Compound & System & Method & Remark & Result \\
\hline
missing O atom with H added, near the boundary of amorphous SiO$_2$ on amorphous InGaZnO$_4$ & within non-crystalline InGaZnO$_4$, 2.2 Å from interface no. 2 & r2SCAN & one site in one model; the defect moves or rebonds away from this site; an unsure charge correction; a lower structure may be missing; the passivant doesn't stay bonded at the defect; includes a wider rearrangement of the stack; not checked against measurements & DFT reaction energy of passivation against H$_2$ molecules, E$_F$ at mid-gap in amorphous InGaZnO$_4$ (negative values exothermic) -2.18 eV \\
an O vacancy with added H near the interface of amorphous Al2O3 on amorphous InGaZnO4 & 2.4 Å into the amorphous InGaZnO4 from interface 1 & HISS & one site in one model; a nearby site is lower; a lower state of another sort isn't counted; a lower structure may be missing; the passivant doesn't stay bonded at the defect; includes a wider rearrangement of the stack; not checked against measurements & DFT reaction energy of passivation against H$_2$ molecules, E$_F$ at mid-gap in amorphous InGaZnO$_4$ (negative values exothermic) -2.85 eV \\
hafnium substituting for zinc together with added hydrogen near the amorphous HfO$_2$/amorphous InGaZn$_4$O$_7$ interface & within non-crystalline InGaZn$_4$O$_7$, 2.1 Å from interface no. 1 & HSE06 & one site in one model; not checked against measurements & DFT reaction energy of passivation against H$_2$ molecules, E$_F$ at mid-gap in amorphous InGaZn$_4$O$_7$ (negative values exothermic) -1.92 eV \\
O-deficient site (V_O) with 2 H added, close to the a-HfO$_2$/a-InGa$_3$Zn$_2$O$_8$ interface & within non-crystalline InGa$_3$Zn$_2$O$_8$, 1.4 Å from interface no. 1 & r2SCAN & one site in one model; includes a wider rearrangement of the stack; a lower structure may be missing; the passivant doesn't stay bonded at the defect; not checked against measurements & DFT reaction energy of passivation against H$_2$ molecules, E$_F$ at mid-gap in amorphous InGa$_3$Zn$_2$O$_8$ (negative values exothermic) -4.14 eV \\
Ge substituting for In, with extra H, close to the interface of amorphous Al$_2$O$_3$ with bixbyite-type In$_2$O$_3$(001) & 3.7 Å past interface 1 into the bixbyite In$_2$O$_3$ & HSE06 & one site in one model; not checked against measurements & ΔE$_{rxn}$ of passivation at E$_F$ = (E$_c$ + E$_v$)/2 of bixbyite In$_2$O$_3$ (reference: H$_2$ molecules, negative = exothermic) -1.18 eV \\
O-deficient site (V_O) with 2 H added, close to the a-Al$_2$O$_3$/a-InGaZn$_4$O$_7$ interface & within non-crystalline Al$_2$O$_3$, 0.1 Å from interface no. 1 & r2SCAN & one site in one model; a nearby site is lower; a lower state of another sort isn't counted; a lower structure may be missing; the passivant doesn't stay bonded at the defect; not checked against measurements & DFT reaction energy of passivation against H$_2$ molecules, E$_F$ at mid-gap in amorphous InGaZn$_4$O$_7$ (negative values exothermic) -1.10 eV \\
substitutional C on the Si site with added H near the SiO$_2$/Si(001) interface & 3.8 Å deep in Si, measured from interface 1 & r2SCAN & one site in one model; not checked against measurements & energy of passivation with H$_2$ molecules as the source or sink of atoms (E$_F$ midway between the Si VBM and CBM, negative if exothermic) 0.27 eV \\
silicon substituting for gallium together with added hydrogen near the amorphous Al$_2$O$_3$/amorphous InGa$_3$Zn$_2$O$_8$ interface & within non-crystalline InGa$_3$Zn$_2$O$_8$, 2.0 Å from interface no. 1 & HSE06 & one site in one model; the passivant doesn't stay bonded at the defect; its depth differs with its charge; not checked against measurements & DFT reaction energy of passivation against H$_2$ molecules, E$_F$ at mid-gap in amorphous InGa$_3$Zn$_2$O$_8$ (negative values exothermic) -1.70 eV \\
O dangling bond (backed by one Si) with added H near the interface of SiO2 on the polar faces of 4H-SiC & d = 3.3 Å into a-SiO$_2$ from interface 1, 4H-SiC(0001) Si face / a-SiO$_2$ & HSE06 & one site in one model; a lower structure may be missing; this method missed its lab check & ΔE$_{rxn}$ of passivation by atom exchange with molecular H$_2$ (< 0 if exothermic, mid-gap Fermi level in 4H-SiC) -2.79 eV \\
an N dangling bond (backed by two Si) with added H near the interface of Si3N4 on Si(001) & 1.4 Å into the amorphous Si3N4 from interface 2 & HISS & one site in one model; a lower structure may be missing; not checked against measurements & energy of passivation with H$_2$ molecules as the source or sink of atoms (E$_F$ midway between the Si VBM and CBM, negative if exothermic) -1.88 eV \\
aluminum substituting for indium together with added hydrogen near the amorphous HfO$_2$/amorphous In$_3$GaZn$_2$O$_8$ interface & within non-crystalline In$_3$GaZn$_2$O$_8$, 3.3 Å from interface no. 1 & HSE06 & one site in one model; not checked against measurements & DFT reaction energy of passivation against H$_2$ molecules, E$_F$ at mid-gap in amorphous In$_3$GaZn$_2$O$_8$ (negative values exothermic) -1.48 eV \\
As dangling bond (backed by one As, one Ga and one In) with added H near the interface of Al2O3 on As-terminated In0.5Ga0.5As(001) & 1.3 Å into In$_{0.5}$Ga$_{0.5}$As from its As-terminated (001) underside, which forms interface 2 with Al$_2$O$_3$ & HSE06 & one site in one model; a lower structure may be missing; not checked against measurements & passivation energy ΔE$_{pass}$ w.r.t. molecular H$_2$ at E$_F$ − E$_{VBM}$ = E$_g$/2 in In$_{0.5}$Ga$_{0.5}$As (< 0 if exothermic) -0.28 eV \\
titanium substituting for indium together with added hydrogen near the amorphous Al$_2$O$_3$/amorphous In$_3$GaZn$_2$O$_8$ interface & within non-crystalline In$_3$GaZn$_2$O$_8$, 2.3 Å from interface no. 1 & HISS & one site in one model; not checked against measurements & DFT reaction energy of passivation against H$_2$ molecules, E$_F$ at mid-gap in amorphous In$_3$GaZn$_2$O$_8$ (negative values exothermic) -1.96 eV \\